Simulation summary

According to transition-state theory on optB88-vdW//r²SCAN+rVV10, (2,4-dimethylpentadienyl)(ethylcyclopentadienyl)ruthenium adsorbed on a full inhibitor layer of acetic acid (bound by AcOH → C2H3O2* + ½ H2; 6.7 per nm²), less one molecule per cell, on bare Cu(111) (1.48 nm² cell, gas at 10 Pa) (remark: not checked against measurements; with estimated vibrations) has a log10 of the equilibrium fractional coverage by the intact molecule, ignoring reactions (250 °C) of -7.2. At the transition-state theory on rev-vdW-DF2//r²SCAN+rVV10 level, the reaction CoCp2 → Co(C5H5)* + C5H5* (CoCp2 = bis(cyclopentadienyl)cobalt) at a full inhibitor layer of butanethiol (bound by BuSH → C4H9S* + ½ H2; 5.7 per nm²), less one molecule per cell, on Ru(0001) (clean surface) (1.57 nm² cell, gas at 10 Pa) (remark: not checked against measurements; an upper limit; from a constrained structure, not a true saddle; the final products' energy is unknown; the true top may be higher; with estimated vibrations) shows a log10 of the net rate per site in s⁻¹, ignoring competing reactions (150 °C) of -17.3, a log10 of the net rate per site in s⁻¹, ignoring competing reactions (250 °C) of -14.2 and a log10 of the net rate per site in s⁻¹, ignoring competing reactions (350 °C) of -12.1.